InGaZnO4 in a low-density amorphous state at 5.53 g/cm³, O atom (bonded to 3 In and 1 Ga; 3.52 Å from the defect) at an O vacancy (charge 0; the missing O was bonded to 4 In; nearest metals In at 2.0 Å, In at 2.1 Å, In at 2.5 Å, In at 2.5 Å and Ga at 3.5 Å) by LAK on r2SCAN geometries (remark: such values missed their lab check; a learned potential made the glass) => ¹⁷O quadrupolar coupling constant C_Q -1.91 MHz